Computed values

BiSbSe$_{2}$S (Pnma) / HSE06+D3 / volume per atom: 25.3 Å3/atom
Ag12Cu4TeBr15 (I-43m) / r2SCAN / volume per atom: 28.5 Å3/atom
Mo$_{6}$V$_{2}$MgS$_{16}$ (Pnnm) / r2SCAN / volume per atom: 18.6 Å3/atom
PbPd$_{6}$Mn$_{3}$ (C2/m) / r2SCAN / volume per atom: 15.7 Å3/atom
Ba$_{7}$PoS$_{6}$ (R$\bar{3}$) / r2SCAN+rVV10 / volume per atom: 34.4 Å3/atom
Sc$_{12}$CsSi$_{2}$Te$_{12}$ (P2/m) / r2SCAN+rVV10 / volume per atom: 26.6 Å3/atom
Lu$_{2}$Sr$_{3}$Si$_{3}$O$_{12}$ (Ia$\bar{3}$d) / r2SCAN / volume per atom: 13.0 Å3/atom
ordered Ta$_{3}$Se$_{0.5}$S$_{0.5}$ (P4mm) / r2SCAN+D4 / volume per atom: 18.2 Å3/atom